{"formula": "(111) CaF₂", "case": "ligand transfer F* + Al(CH3)3 → CH3* + AlF(CH3)2, which hands CH3 to a top Ca atom (originally bonded to 7 F), 1.52 nm² surface cell", "xc": "HSE06-D3(BJ)//r2SCAN+rVV10", "remark": "not checked against measurements; the ligand ends on another atom", "reaction energy from the separated reactants to the separated products [eV]": 1.04}
{"formula": "monoclinic HfO₂", "case": "substitutional S on the O site (S_{O}), 3-fold Hf-coordinated O site, mean distance 2.08 Å, total magnetic moment 0 μB for q = +4 and 1 μB for q = +3, metastable configuration for q = +3", "xc": "HISS", "remark": "it has rearranged away from the named sites; the same atoms are lower as another defect; one charge is never the lowest (negative U); this method missed its lab check", "(4+/3+) thermodynamic transition level above the valence band edge [eV]": 2.73, "(4+/3+) thermodynamic transition level below the conduction band edge [eV]": 3.85}
{"formula": "Hf₀.₅Zr₀.₅O₂ with the monoclinic P21/c structure, Y acceptors on 6.25% of the cation sublattice, O-site vacancies (1.56%) providing charge compensation", "case": "coherent with the (111) plane of the polar phase at +1% biaxial strain, in its own most stable orientation, one SQS supercell (Hf₁₅Zr₁₅Y₂O₆₃)", "xc": "r²SCAN", "remark": "not checked against measurements; the monoclinic phase is strongly distorted", "ΔE vs. polar Pca21 film [meV per formula unit]": 37.8}
{"formula": "beta-Si₃N₄", "sg": "P6₃/m", "case": "Si vacancy defect (v_{Si}), most stable geometry for each charge state", "xc": "DD-r2SCAN", "remark": "the supercell may bias an open shell's anisotropy; not checked against measurements", "lowest eigenvalue of the elastic dipole tensor in charge state 0 (positive for lattice expansion) [eV]": -10.4, "intermediate principal elastic dipole component, charge 0 (sign convention: positive = expansive) [eV]": 0.8, "elastic dipole tensor, max. principal value (q = 0, > 0 for expansion) [eV]": 2.5}
{"formula": "interstitial H in amorphous In-Ga-Zn oxide (In:Ga:Zn = 1:2:1)", "case": "mean over O sites bonded to 1 Ga + 2 Zn", "xc": "r²SCAN", "remark": "a learned potential made the glass; not checked against measurements", "energy relative to the average O site, charge +1 [eV]": -0.26}
{"formula": "F/H-terminated AlN(101̄0) (one F per surface Al, one H per surface N)", "case": "etch step *NH + HBr(g) → Br (on 1 Al) + *NH-H (HBr splitting its H-Br bond), 0.93 nm² surface cell", "xc": "RPBE//r2SCAN+rVV10", "remark": "not checked against measurements", "reaction barrier measured from the adsorbed initial state [eV]": 2.53, "transition state energy ETS referenced to the free reactants [eV]": 2.56, "activation energy of the reverse reaction [eV]": 0.16, "effective barrier (largest energy rise from an earlier to a later state along the pathway) [eV]": 2.56}
{"formula": "bare cubic TaN(100), distorted", "case": "surface Ta atom (bonded to H and 5 N; 0.5 Å below the adsorbate-free surface's top heavy atom) beside reacted SiHMe3 (split into C3H9Si (on N) and H (on Ta)), coverage 0.65 per nm²", "xc": "r2SCAN on r2SCAN+rVV10 geometries", "remark": "the thin slab distorts; the surface is metastable, as it has a lower form; other products may be lower", "ground-state q_Bader(Ta) [e]": 1.79, "Bader charge of Ta with the core hole (hole charge included) [e]": 1.23}
{"formula": "non-crystalline TiO₂ with 4.1 surface OH groups per square nanometer", "case": "reaction O-H* + MoO2Cl2 → O-MoO2Cl* + HCl at a full inhibitor layer of bis(dimethylamino)dimethylsilane (bound by SiMe2(NMe2)2 + H* → SiC4H12N* + C2H7N; 2.0 per nm²), supercell area 1.46 nm², p_gas = 10 Pa", "xc": "transition-state theory on HSE06-D3(BJ)//r2SCAN+rVV10", "remark": "not checked against measurements; one patch of a glass that a learned potential made; with estimated vibrations", "Arrhenius activation energy for reaction from the adsorbed state (400 °C) [eV]": 1.23, "log10(k/s⁻¹) from the adsorbed state at 400 °C": 4.0, "decadic logarithm of the reverse reaction rate constant, k in s⁻¹, at 400 °C": 9.5, "lg of the reactive collision probability at the surface at 400 °C": -3.7}
{"formula": "intermediate in the gas-phase exchange of ligands between ZrF₄ and AlCl₃ to give ZrClF₃ and AlCl₂F", "case": "singlet spin state, old bonds retained alongside the new", "xc": "r2SCAN-D4//ωB97X-D3(BJ)", "remark": "not checked against measurements", "enthalpy relative to the separated reactants at 298 K [kJ mol⁻¹]": -130.3}
{"formula": "a Si dangling bond (backed by two Si and one Ge) near the interface of nitrided SiO2 on Si0.75Ge0.25(110) strained to Si", "case": "1.0 Å into the Si0.75Ge0.25 from interface 2", "xc": "HSE", "remark": "one site in one model", "M_tot (spin) for charge state +1 [μB]": 0.00, "shortest bond length of the Si atom, to Si, charge state +1 [Å]": 2.31, "intrinsic atomic orbital (IAO) partial charge of Si in charge state +1 [e]": 0.14}
{"formula": "D022 VAl₃", "sg": "I4/mmm", "case": "D0₂₂ phase", "xc": "r2SCAN + Boltzmann transport", "remark": "this method missed its lab check", "a-axis phonon-limited resistivity at 673 K [micro-ohm cm]": 66.5, "phonon-limited electrical resistivity along c at 673 K [micro-ohm cm]": 42.0, "direction-averaged phonon-limited resistivity at 673 K [micro-ohm cm]": 55.7}
{"formula": "gaseous Pt(CO)3(PH3)", "case": "name: tricarbonyl(phosphine)platinum", "xc": "ωB97M-V without VV10//ωB97X-D3(BJ)", "remark": "not checked against measurements", "rotationally averaged electronic polarisability in the static limit [Å³]": 16.6}
{"formula": "monoclinic ZrO₂", "sg": "P2₁/c", "case": "substitutional Rh on the Zr site (Rh_{Zr}), charge -1, atom: Zr with 7 O at 2.06 to 2.30 Å, 3.6 Å from the defect", "xc": "PBEsol ΔSCF on r2SCAN geometries", "remark": "such values missed their lab check, which had only other elements", "ΔBE(Zr 3d) vs. defect-free bulk [eV]": -0.41}
{"formula": "GeO₂/Ge(001) (model 2)", "case": "Ge atom (bonded to 4 O at 1.74 to 1.77 Å; 4.8 Å into the amorphous GeO2 from the interface) in a stack", "xc": "r2SCAN ΔSCF on HSE06 geometries", "remark": "atoms' shifts narrowly missed their lab check; one small model of the interface; includes this model's interface dipole", "Ge 2p chemical shift from the average binding energy in the bulk-like region of the elemental Ge [eV]": 2.18}
{"formula": "pyridine adsorbed on bare α-Al2O3(0001)", "case": "intact molecule, surface coverage 0.73 nm^-2", "xc": "r2SCAN+rVV10", "shortest bond from adsorbate N to surface Al [Å]": 1.95}
{"formula": "W(110) (clean surface)", "case": "reaction HfCp(NMe2)3 → C11H22HfN3* + H* (by C-H scission; HfCp(NMe2)3 = (cyclopentadienyl)tris(dimethylamido)hafnium) at a full inhibitor layer of butanoic acid (bound by nPrCOOH → C4H7O* + O* + ½ H2; 4.0 per nm²), less one molecule per cell,, 1.48 nm² supercell", "xc": "r2SCAN+rVV10", "reacting C-H distance at the transition state [Å]": 1.43, "reacting H-W distance at the transition state [Å]": 1.83, "reacting C-W distance at the transition state [Å]": 2.28}